Crystal	Space group	Case	Theory	Mean distance to the closest neighbouring atom [Å]	Shortest V–neighbor distance in the first coordination shell [Å]	First-shell V bond distance (max.) [Å]
V3Cr3Ge2	No. 25	sheared by +3% between the [010] and [001] axes	r2SCAN	2.369	2.305	2.877